DFT results

When an In atom (with a share of the trapped electrons; neighbours O at 2.12, 2.16, 2.24 and 2.29 Å; nearest metal In at 3.07 Å; 1.69 Å from the defect) at an O vacancy (charge 0; the missing O was bonded to 4 In; nearest metals In at 1.7 Å, In at 1.9 Å, In at 2.3 Å, In at 2.4 Å and Ga at 3.5 Å) in In-Ga-O in the amorphous phase (In:Ga at. ratio 2:1) is calculated with r2SCAN meta-GGA (remark: such values missed their lab check, which had only other elements; a learned potential made the glass; it may ionize in a larger cell), the QCC C_Q for In-115 is 168 MHz and the asymmetry parameter η of the electric field gradient tensor is 0.78.

We ran r2SCAN meta-GGA on an In atom (bonded to 6 O; 2.68 Å from the defect) at interstitial H (charge +1; as a hydroxyl; nearest metals In at 2.6 Å, In at 2.6 Å, In at 2.6 Å, In at 2.7 Å and In at 2.8 Å) in non-crystalline In2O3 (remark: such values missed their lab check, which had only other elements; a learned potential made the glass) and found that its QCC C_Q for In-115 is -255 MHz and its asymmetry parameter η of the electric field gradient tensor is 0.63.

We ran r2SCAN meta-GGA on an In atom (bonded to 5 O; 3.57 Å from the defect) at an O vacancy holding one H (charge +1; as H on metal; the missing O was bonded to 1 In and 2 Ga; nearest metals Ga at 1.9 Å, In at 2.3 Å, Ga at 2.8 Å, In at 3.5 Å and In at 3.6 Å) in In-Ga-O in the amorphous phase (In:Ga at. ratio 1:1) (remark: such values missed their lab check, which had only other elements; a learned potential made the glass) and found that its QCC C_Q for In-115 is 421 MHz and its asymmetry parameter η of the electric field gradient tensor is 0.18.

When an In atom (bonded to 6 O; 3.86 Å from the defect) at interstitial H (charge -1; as H on metal; nearest metals In at 1.8 Å, In at 2.0 Å, Ga at 2.9 Å, In at 3.1 Å and In at 3.3 Å) in In-Ga-O in the amorphous phase (In:Ga at. ratio 3:1) is calculated with r2SCAN meta-GGA (remark: such values missed their lab check, which had only other elements; a learned potential made the glass; usually not the lowest form at this charge), the QCC C_Q for In-115 is -142 MHz and the asymmetry parameter η of the electric field gradient tensor is 0.83.